Calculated properties

1. N-doped amorphous In-Zn-O (one N_O, In:Zn = 2:1), O site originally coordinated by three In at 2.09, 2.22 and 2.25 Å and one Zn at 2.47 Å: HSE06 (relaxed in HSE06) (remark: a learned potential made the glass; not checked against measurements, and a related check on crystals missed; one site in one model; includes a lasting rearrangement of the glass) reaction energy ΔE for V_O (charge 0) + ½N$_2$ → filled site (charge -1) with E$_F$ at the conduction band minimum (negative if favourable) 1.09 eV, reaction energy ΔE for V_O (charge +2) + ½N$_2$ → filled site (charge -1) with E$_F$ at the conduction band minimum (negative if favourable) 2.48 eV
2. low-density non-crystalline InGaZnO$_4$ (mass density 5.53 g/cm³), O atom (bonded to 1 In and 2 Ga at 1.82 to 2.21 Å), undefected host, quenched structure no. 7: HSE06 on r2SCAN geometries (remark: such values missed their lab check; a learned potential made the glass) C_Q (e²qQ/h) of ¹⁷O 5.68 MHz